Simulation summary

We ran PBEsol on orthorhombic CuCd2Ti6 (space group #69) (remark: doubtful: the cell and its end members may not have kept one structure) and found that its mixing energy relative to Ti2Cd and Ti2Cu in the I4/mmm structure is 39.48 meV per atom.